DFT results

Task: estimate the revTPSS result for cubic Ta2Co6B (space group Fm-3m).
Answer: mean atomic volume 10.9 Å^3/atom

Q: What does r2SCAN+rVV10 give for a (210)-oriented cubic SrPtGe surface (space group P2_13)?
A: The electron work function is 3.64 eV.

Task: estimate the r2SCAN+U result for hexagonal Mn5(AsO4)3Cl (space group P6_3/m).
Answer: maximum magnetic moment on an individual atom 4.30 Bohr magnetons, magnetization 0.00 T and energy of the lowest non-ferromagnetic order relative to the ferromagnetic state -13 meV per magnetic atom

Q: What does r2SCAN meta-GGA give for monoclinic Cu2CdSiSe3S (space group Cm)?
A: The κL along the highest-κ direction at room temperature (r2SCAN, BTE) is 3.49 W m⁻¹ K⁻¹.

Q: What does DFT (PBEsol) give for Ti5Nb3 (space group P4/mmm)?
A: The bulk modulus B0 is 134 GPa.

Q: What does r2SCAN+D4 give for trigonal Bi4GeSe4 (space group P-3m1)?
A: The mean atomic volume is 29.2 Å^3/atom.

Q: What does rev-vdW-DF2 give for rhombohedral Sb8S3 (space group R-3m)?
A: The mean atomic volume is 27.9 Å^3/atom.

Task: estimate the r2SCAN+rVV10 result for monoclinic Ag2Ga2Te3S (space group C2).
Answer: ΔHf -0.36 eV/atom

Q: What does r2SCAN+rVV10 give for tetragonal TlSr4O5 (space group I4/m)?
A: The net spin moment is 0.00 μB/atom.

Q: What does r2SCAN meta-GGA give for Zr2Co6C (space group Fm-3m)?
A: The net spin moment is 0.22 μB/atom.

Q: What does the Bethe-Salpeter equation for an X-ray absorption spectrum (on r2SCAN's bands) give for trigonal Sr6N3Cl2F (space group P-3m1)?
A: The BSE absorption cross-section at the first Cl K-edge peak is 0.24 Mb.

Task: estimate the an independent-particle absorption spectrum (r2SCAN, shifted to G0W0's gap) result for tetragonal Cd4BeS5 (space group I-4).
Answer: theoretical maximum solar cell efficiency for a film 30 nm thick 1.18 %, theoretical blueshift of the optical absorption onset from the electronic band gap 0.02 eV, birefringence (λ = 589 nm) 0.009 and real part of the complex refractive index at 589 nm 2.36

Measurements on K2MoO4 (C2/m) find a formation enthalpy of -1498.7 kJ/mol (298 K).
Task: estimate the r2SCAN+rVV10 result for monoclinic dipotassium molybdate (space group C2/m).
Answer: ΔHf -2.30 eV/atom

Task: estimate the r2SCAN meta-GGA result for monticellite (CaMgSiO4) (space group Pnma).
Answer: lattice thermal conductivity along the most conductive direction at room temperature (r2SCAN) 7.74 W m⁻¹ K⁻¹

Task: estimate the DFT (PBEsol) result for SrCu2Si2 (space group I4/mmm).
Answer: bulk modulus B0 95 GPa

Q: What does HSE06 hybrid DFT give for ZnAlPS (space group R3m)?
A: The theoretical minimum direct band gap is 3.13 eV.

Q: What does r2SCAN meta-GGA give for ScNbB3 (space group Cmcm)?
A: The bulk modulus B0 is 230 GPa.

Q: What does r2SCAN, with independent particles give for Ti3Co5 (space group Cmmm)?
A: The k (film, λ = 193 nm) is 2.19, the optical constant n of the film at a wavelength of 193 nm is 0.88 and the thickness for OD 3 at 193 nm is 52 nm.

Q: What does Boltzmann equation in r2SCAN give for orthorhombic PbTbCuSe3 (space group Pnma)?
A: The mean fractional phonon linewidth at room temperature from r²SCAN Boltzmann transport calculations is 8.32 %.

Q: What does r2SCAN meta-GGA give for orthorhombic Ca5Al2Sb6 (space group Pbam)?
A: The electronic dielectric permittivity εel (r2SCAN meta-GGA) is 11.85.

Q: What does r2SCAN meta-GGA give for the (001) surface of Tb5Tl3 (space group I4/mcm)?
A: The electron work function is 3.35 eV.

Q: What does r2SCAN+rVV10 give for TlBiP2Se6 (space group P21/c)?
A: The shear modulus G is 13 GPa and the Young's modulus E is 32 GPa.

Task: estimate the Boltzmann equation in the hybrid HSE06+D3 result for tetradymite-type Sb2Te2Se (temperature: 300).
Answer: mean ratio of phonon linewidth to phonon frequency at room temperature from the Boltzmann equation with HSE06 force constants 2.51 % and off-diagonal share of the lattice thermal conductivity at room temperature in an HSE06 BTE calculation 5.96 %

Task: estimate the r2SCAN meta-GGA result for Ca2Zn17 (space group R-3m).
Answer: ΔHf -0.21 eV/atom

Task: estimate the r2SCAN meta-GGA result for orthorhombic Ac4As3S (space group Cmmm).
Answer: net spin moment 0.00 μB/atom

Task: estimate the HSE06 hybrid DFT result for rhombohedral CdAlSbTe (space group R3m) (remark: without LO-TO splitting).
Answer: highest phonon wavenumber at q = 0 (without LO–TO splitting) 305 1/cm

In the lab, PtS2 (P-3m1) shows a density of 7.66 g/cm³ (hexagonal, powder) and a cohesive energy of 4.25 eV per atom (heats of formation).
Task: estimate the r2SCAN+rVV10 result for 1T-PtS2 (space group P-3m1).
Answer: crystallographic density Dx 7.68 g/cc, formation energy ΔEcp relative to the most competing phases -100 meV per atom and cohesive energy per atom 4.51 eV/atom

Task: estimate the r2SCAN meta-GGA result for orthorhombic Sc3Ni2Zn3 (space group Cmcm).
Answer: ΔHf -0.39 eV/atom

Q: What does r2SCAN meta-GGA give for monoclinic La5Hg2 (space group C2/c)?
A: The bulk modulus B0 is 34 GPa.

Q: What does r2SCAN with independent particles and HSE06's gap, where absorption reaches 1 per μm give for MgZnO2 (space group P3m1)?
A: The E(α = 1 μm⁻¹) is 3.54 eV.

Q: What does r2SCAN+U, at 300 K with vibrations give for YMoO3 (space group Pnma)?
A: The r2SCAN+U volume at room temperature including vibrational effects is 12.49 Å^3/atom.

Task: estimate the r2SCAN meta-GGA result for monoclinic PaTaO5 (space group C2/c).
Answer: ΔHf -3.49 eV/atom